Simulation summary

| crystal | system | functional | remark | axial hyperfine parameter b of ⁹¹Zr (defined by A∥ = a + 2b) [MHz] |
|---|---|---|---|---|
| baddeleyite (ZrO2) | calcium at the zirconium position next to carbon at the oxygen position, charge -1, spin 1/2, on the O site with 3 Zr at a mean 2.09 Å, about C1 symmetry, nucleus: Zr with 7 O at 2.05 to 2.27 Å, 3.13 Å from the atom with the most spin | DD-PBE0 on HSE06 geometries | the isotropic part lacks core polarization | -2.15 |